Computed values

We ran HSE06 ΔSCF on r²SCAN+rVV10 geometries on a Ge atom (in Cl3Ge; bonded to 3 Cl, and to 3 O of the surface) of reacted GeCl4 (split into Cl3Ge (on Hf and O) and Cl (on Hf)) on hydroxylated monoclinic HfO2(-111), with 2.3 terminal OH and 2.3 bridging OH per nm² (coverage 0.76 per nm²) (remark: not checked against measurements; a 3p hole stands in for the 3d one; other products may be lower) and found that its core-level Ge 3d5/2 binding-energy shift (relative to Ge bonded to 4 Cl in gaseous GeCl4) is -2.53 eV.